Calculations on Y3Mg2Pd3 [P63/mcm, No. 193] with r²SCAN (remark: metallic, and in good metals electrons carry most of the heat) yield a K/G of 2.70, a compressional wave velocity of 4.00 km s⁻¹, a transverse elastic wave velocity v_t of 1.99 km s⁻¹, an average elastic wave velocity v_m of 2.23 km s⁻¹, a Debye temperature (Θ_D) of 238 K and a κ_L,min of 0.57 W/(m K). Calculations on YCu4Ga6 [P-6m2, No. 187] with r²SCAN yield a Cu–Ga nearest-neighbor distance of 2.46 Å and an Y–Ga nearest-neighbor distance of 3.12 Å. Calculations on CrNi9Al2 [P4/mmm, No. 123] with r²SCAN yield a Cr–Ni nearest-neighbor distance of 2.48 Å, a Ni–Al nearest-neighbor distance of 2.48 Å and a shortest Ni–Ni bond length of 2.48 Å. Calculations on Cs2PtI6 [Fm-3m] with r²SCAN+rVV10 yield an elastic tensor component C11 of 21.4 GPa, an elastic tensor component C12 of 11.1 GPa and an elastic tensor component C44 of 10.7 GPa. Calculations on orthorhombic ZrMo2O8 with r²SCAN yield an electronic band gap at the r2SCAN level without SOC of 3.62 eV. Calculations on Mg2CoH4 [Cmcm, No. 63] with r²SCAN shifted to the HSE06 gap yield an index of refraction along a at a wavelength of 589 nm of 2.80, an index of refraction for b-polarized light (589 nm) of 3.56 and an index of refraction for c-polarized light (589 nm) of 3.58. With r²SCAN+U, we obtain for RbV(HPO3)2 [Cmc21, No. 36] a 3p orbital population per P atom (occupied states) of 1.5, a centroid of the occupied P 3p PDOS (E_VBM = 0) of -6.95 eV, a 2p orbital population per O atom (occupied states) of 5.1 and a centroid of the occupied O 2p PDOS (E_VBM = 0) of -4.43 eV. With r²SCAN, we obtain for La6Pt13In4 [Im-3m, No. 229] a density of states at the Fermi level with spin-orbit coupling of 0.37 per eV per atom. Calculations on Ca2Rh3PdGa4 [P-4m2, No. 115] with r²SCAN yield an electronic density of states at the Fermi level N(E_F) of 0.38 per eV per atom. Calculations on Au5Bi2 [C2/m] with r²SCAN yield a shortest Au–Au bond length of 2.77 Å and an Au–Bi nearest-neighbor distance of 2.93 Å. With r²SCAN, we obtain for YFe9Al2 [P4/mbm] a V_zz(Y) of -3.25 ×10²¹ V/m², an Y quadrupolar asymmetry parameter η_Q of 0.00, a V_zz(Al) of 0.51 ×10²¹ V/m², an Al quadrupolar asymmetry parameter η_Q of 0.89, a magnitude of the Al quadrupole coupling constant of 1.82 MHz and a maximum aluminum nuclear quadrupole resonance (NQR) frequency of 0.490 MHz. With r²SCAN, we obtain for Hf3RhPd2Al3 [P-62m, No. 189] a 3p orbital population per Al atom (occupied states) of 2.4 and a DOS-weighted average of E − E_F over occupied Al 3p states of -2.96 eV.